DFT results

When a Si dangling bond (backed by two Si and one O) with added NH2 near the interface of SiO2 on Si0.75Ge0.25(001) strained to Si (at a depth of 0.8 Å in the Si₀.₇₅Ge₀.₂₅ from interface 2) is calculated with r²SCAN (remark: one site in one model; shallow levels aren't counted; a lower structure may be missing; its depth differs with its charge), the stable charge state for EF from EV to EC in Si₀.₇₅Ge₀.₂₅ is 0.00 e.